Formula  Space group  Case  Method  Remark  Result  expt.
InGa5Se4S2  Cm  +3.6% biaxial strain in the (100) plane  HSE06@PBE  -  calculated E_g (direct) 1.311 eV  -
Ru4Ir3  P3m1  at 12 GPa  TPSS  -  density of electronic states g(E) within roughly 0.4 eV on either side of the Fermi level 0.831 states/eV per atom  -
CdBe3Te4  Cm  -  PBE+D3(BJ)  -  m_e* 0.39 m₀  -
In2AlP2As  No. 156  at 1 GPa  DFT-PBE  -  lattice parameter along the a axis 4.140 angstrom; unit cell dimension c 10.12 angstrom; crystal density 4.349 g/cm3; average nearest-neighbor distance ⟨d_NN⟩ 2.481 angstrom; min. Al–1NN distance 2.363 angstrom; largest Al–ligand distance in the first coordination shell 2.509 angstrom  -
LiCrPBr  P3m1  -  SevenNet-l3i5 (machine-learned potential)  -  mean atomic volume 18.7 A^3/atom  -
TaZn2  No. 227  -  DFT-r2SCAN  without LO-TO splitting  highest Γ-point phonon frequency 338 cm-1  -
monoclinic InSe  No. 12  +1.2% biaxial strain in the (001) plane  PET-MAD-S 1.6+D3(BJ) (machine-learned potential)  -  ΔE vs. the undeformed cell 1.601 meV/atom; average in-plane stress (σ_xx + σ_yy)/2 (tensile > 0) 0.775 GPa  -
zinc-blende LiI  -  -  DFT-r2SCAN  -  calculated E_g (direct) 5.048 eV  LiI (NaCl structure, Fm-3m): band gap = 6.1 eV